{"compound": "Zr3Nb3Hg2", "space_group": "R-3, rhombohedral", "system": "2/2 SL", "method": "DFT-LDA", "remark": "doubtful: it includes the strain energy of another functional's geometry", "E_form [eV/atom]": -0.3}
{"compound": "Bi2Te3", "system": "two-dimensional (2D) nanosheet", "method": "HSEsol", "calculated bandgap [eV]": 1.5}